Calculated properties

| formula | symmetry | system | theory | remark | result |
|---|---|---|---|---|---|
| zinc-blende GaAs | F-43m | K on Ga's site | HSE06 | - | nearest-neighbour K–As distance, charge state 0 2.85 Å; displacement of K from the lattice site in charge state 0 1.32 Å; nearest-neighbour K–As distance, charge state -1 2.78 Å; displacement of K from the lattice site in charge state -1 1.20 Å; nearest-neighbour K–As distance, charge state -2 2.81 Å; displacement of K from the lattice site in charge state -2 1.09 Å |
| GaN (gallium nitride) | P6_3mc | hexagonal wurtzite, tensile loading parallel to [2-1-10], cell otherwise free to deform | RPBE | the same calculation in r2SCAN missed its lab check | tensile σ_ideal (first true-stress peak) 32.6 GPa |